{"formula": "SnS2", "case": "sheet, -1.2% biaxial strain in its plane", "xc": "PET-OMAD-S (machine-learned potential)", "lowest zone-center optical phonon frequency (negative if imaginary) [cm⁻¹]": 192.9}